## TaNb5CN2 (space group Cm, No. 8)
DFT (PBEsol) results
remark: doubtful: it includes the strain energy of another functional's geometry
formation energy referenced to the P-31m phases of Ta6CN2 and Nb6CN2: -2.677 meV per atom